Calculated properties

formula & space group & theory & remark & result \\
\hline
MgTi$_{4}$N$_{5}$ & Immm & DFT-r2SCAN & - & energy given off on taking up solid Cu 0.00 eV per Cu atom; mass that the first step takes up as Cu 0.0 % \\
Ti$_{3}$NbC$_{4}$ & Pm-3m & DFT-r2SCAN & - & energy given off on taking up solid Cu 0.00 eV per Cu atom; mass that the first step takes up as Cu 0.0 % \\
Ti$_{8}$ON$_{3}$ & Immm & DFT-r2SCAN & the crystal is unstable & energy given off on taking up solid Cu 0.21 eV per Cu atom \\
Ti$_{4}$ZnN$_{2}$ & Cmcm & DFT-r2SCAN & the crystal is unstable & energy given off on taking up solid Cu 0.07 eV per Cu atom \\